Computed values

RuSi₂ (Fm-3m, no. 225), on the lattice of CoSi2
functional: DFT-PBE
density of states N(E) averaged over approximately EF ± 0.2 eV: 0.603 states/eV per atom
average vF: 6.499 10⁵ m/s

B2 GaNi (Pm-3m, no. 221)
functional: DFT (LDA)
density of states N(E) averaged over approximately EF ± 0.2 eV: 0.415 states/eV per atom
average vF: 7.442 10⁵ m/s

Cu₂NBr (P-4m2, no. 115)
functional: DFT-PBEsol
density of states N(E) averaged over approximately EF ± 0.2 eV: 0.570 states/eV per atom
average vF: 4.621 10⁵ m/s

HfMoS₄ (Cmmm, no. 65)
functional: DFT-PBE
density of states N(E) averaged over approximately EF ± 0.2 eV: 0.786 states/eV per atom